Q: What does r²SCAN give for HfBa$_{2}$SiO$_{6}$ (Fm$\bar{3}$m, cubic)?
A: The STH binding energy is 0.32 eV and the self-trapped hole (STH) level above E$_{v}$ is 1.22 eV.

Q: What does r2SCAN+rVV10 give for SnTiPt$_{2}$ (Fm$\bar{3}$m, cubic)?
A: The density is 13.86 g/cm³, the energy above the convex hull of competing phases is 214 meV atom⁻¹, the E$_{coh}$ is 5.82 eV atom⁻¹ and the density of states at the Fermi energy is 0.64 per eV per atom.